Simulation summary

transition-state theory on optB88-vdW//r2SCAN+rVV10 predicts that the reaction O-H* + Ru(tmm)(CO)3 → O-Ru(CO)3(tmm·H)* (Ru(tmm)(CO)3 = tricarbonyl(trimethylenemethane)ruthenium) at a full inhibitor layer of 3-hexyne (bound by hexyne + H* → C6H11*; 2.5 per nm²), less one molecule per cell, on amorphous HfO$_2$ film surface with an areal OH density of 6.7/nm² (lateral cell area 1.19 nm², under 10 Pa of gas) (remark: not checked against measurements; from a constrained structure, not a true saddle; one patch of a glass that a learned potential made; the true top may be higher; with estimated vibrations) has an E$_a$(from adsorbed state, 250 °C) in the Arrhenius rate law of 1.31 eV, a log10 of the forward rate constant from the adsorbed state (s⁻¹) at 250 °C of -0.7, a common logarithm of the rate coefficient for the reverse process (per second) at 250 °C of 5.3 and a log₁₀ of the forward reaction rate per surface site (s⁻¹) at 250 °C, back reaction ignored of -5.5.